Calculated properties

At the MACE-MPA-0 (machine-learned potential) level, a neutral Be_Zn center in Be2Te3Zn (Cc) (36-atom supercell, elemental reference states) shows a formation energy of 0.26 eV. According to r2SCAN meta-GGA, FeCo2Pt5Ni2 (P2/m) has a min. optical phonon freq. at Γ (imag. as negative) of 47.07 cm⁻¹. According to r2SCAN+rVV10, a neutral As_Al center (next to 1 As and 3 Sb) in Al2AsIn2Sb3 (Pm) (32-atom supercell, elemental reference states) has a formation energy of 1.77 eV. According to r2SCAN meta-GGA, the (0001) surface of CaAu3Zn3 (P63/m) (10.5 Å film) has a WF of 3.26 eV. At the DFT (PBEsol) level, Ag3Cu(1 0 0) surface (P4/nmm) (film thickness 7.1 Å) shows a WF of 4.31 eV. At the r2SCAN+SOC level, a neutral H_i center in Al6PtSr (P4/mmm) (32-atom supercell, elemental reference states) (remark: doubtful: it includes the strain energy of another functional's geometry) shows a formation energy of 0.57 eV. According to r2SCAN+rVV10, a Bi_Y center (12-fold site) in TeY8 (P-62m) (1 out of 24) has a ΔE_sub of -0.74 eV. According to HISS+SOC, Cu3Se2Tl(1 1 0) surface (C2/m) (film thickness 11.1 Å) has a computed smallest valence-to-conduction band gap at the same k-point of 1.872 eV.